hydroxylated (001) surface of anatase TiO2 with 4.7 terminal OH groups per nm², surface O atom (bonded to H and Ti, and to Zr of the adsorbate; 0.4 Å above the adsorbate-free surface's top heavy atom) beside intact adsorbed ZrCl4, θ = 0.78 nm⁻² by r2SCAN+rVV10 (remark: the real surface's full reconstruction is left out) → O–H bond length 0.96 angstrom, O–Ti bond length 2.01 angstrom, length of the O-Zr bond to the adsorbed species 2.12 angstrom
hydroxylated w-ZnO(0001) with a bridging OH coverage of 5.6 nm⁻², surface O atom (bonded to H and 2 Zn; 0.1 Å above the adsorbate-free surface's top heavy atom) beside the adsorbed product of the step OH* + AcOH → OAc* + H2O, θ = 0.92 nm⁻² by r2SCAN+rVV10 (remark: the slab has an unscreened polarization field; the product may have lower forms) → O–H bond length 0.96 angstrom, minimum O–Zn bond length 2.03 angstrom, longest O–Zn bond length 2.04 angstrom
clean β-Ga2O3(010) slab, O atom (bonded to H and C, and to Ga of the surface; donating an H bond to O) of intact adsorbed EtOH, θ = 0.73 nm⁻² by r2SCAN+rVV10 (remark: the surface is metastable, as it has a lower form) → O–H bond length 1.05 angstrom, O–C bond length 1.45 angstrom, r(O_ads–Ga_surf) 1.94 angstrom, H···O distance as donor D in D–H···O 1.47 angstrom, vertical offset Δz from the highest non-H atom of the pre-adsorption surface 1.3 angstrom
hydroxyl-covered monoclinic ZrO2(-111) with a bridging OH density of 4.5 × 10¹⁴ cm⁻², surface O atom (bonded to H and Zr, and to Zr of the adsorbate; 0.4 Å above the adsorbate-free surface's top heavy atom) beside the adsorbed product of the step O-H* + ZrBr4 → O-ZrBr3* + HBr, θ = 0.75 nm⁻² by r2SCAN+rVV10 (remark: the product may have lower forms) → O–H bond length 0.96 angstrom, O–Zr bond length 2.16 angstrom, length of the O-Zr bond to the adsorbed species 2.10 angstrom
bare bixbyite Y2O3(111), surface O atom (bonded to H and 3 Y; 0.2 Å above the adsorbate-free surface's top heavy atom) beside reacted HCl (split into Cl (on Y) and H (on O)), coverage 0.52 per nm² by r2SCAN+rVV10 (remark: other products may be lower) → O–H bond length 0.96 angstrom, minimum O–Y bond length 2.39 angstrom, longest O–Y bond length 2.42 angstrom
dimer-reconstructed Si0.5Ge0.5(100) bearing OH on Si and H on Ge in all dimers, in an alternating left-right pattern along the row, surface O atom (bonded to H and Si, and to Hf of the adsorbate; level with the adsorbate-free surface's top heavy atom) beside intact adsorbed HfCl4, θ = 0.82 nm⁻² by r2SCAN+rVV10 (remark: one random arrangement of the alloy) → O–H bond length 0.97 angstrom, O–Si bond length 1.74 angstrom, length of the O-Hf bond to the adsorbed species 2.26 angstrom
amorphous HfO2 with 6.7 OH per nm², surface O atom (bonded to H and Hf, and to Si of the adsorbate; 1.3 Å below the adsorbate-free surface's top heavy atom) beside intact adsorbed SiH2, coverage 0.84 per nm² by r2SCAN+rVV10 (remark: one small patch, and a learned potential made the glass; at best metastable, as a reacted form is lower; a bond of the surface opens) → O–H bond length 0.96 angstrom, O–Hf bond length 2.37 angstrom, length of the O-Si bond to the adsorbed species 1.75 angstrom
(101)-oriented α-cristobalite SiO2 with a single-silanol surface concentration of 4.9 × 10¹⁴ cm⁻², O atom (in ClHOSb; bonded to H and Sb; accepting an H bond from O, donating an H bond to O) of the adsorbed product of the step O-SbCl2* + H2O → O-SbCl(OH)* + HCl (earlier: SbCl3 binds at O-H and loses Cl as HCl), θ = 0.61 nm⁻² by r2SCAN+rVV10 (remark: the product may have lower forms) → O–H bond length 0.97 angstrom, O–Sb bond length 1.97 angstrom, H-bond distance as acceptor, measured to the H on the donor O 1.74 angstrom, H···O distance as donor D in D–H···O 2.25 angstrom, vertical offset Δz from the highest non-H atom of the pre-adsorption surface 1.4 angstrom
bare Co(0001), O atom (bonded to H, and to 3 Co of the surface) of intact adsorbed OH, coverage 1.19 per nm² by r2SCAN+rVV10 → O–H bond length 0.96 angstrom, r(O_ads–Co_surf) 1.98 angstrom, vertical offset Δz from the highest non-H atom of the pre-adsorption surface 1.4 angstrom
dimerized Si(100) (2×1) fully covered by OH/H pairs, one per dimer, with the OH groups in line along one side of the row, surface O atom (bonded to H and Si, and to Nb of the adsorbate; donating an H bond to O; 0.1 Å below the adsorbate-free surface's top heavy atom) beside intact adsorbed NbCl5, θ = 0.85 nm⁻² by r2SCAN+rVV10 (remark: the surface is metastable, as it has a lower form) → O–H bond length 0.99 angstrom, O–Si bond length 1.73 angstrom, length of the O-Nb bond to the adsorbed species 2.19 angstrom, H···O distance as donor D in D–H···O 1.75 angstrom